Calculated properties

BaAg8S5 [P2_1/m] / DFT-HSE06 / calculated E_gap 1.32 eV
RbRhIO6 [P312] / DFT-r2SCAN / depth of the other spin channel's band edge below the valence band maximum 0.22 eV / energy separation between the spin-up and spin-down conduction band minima 1.76 eV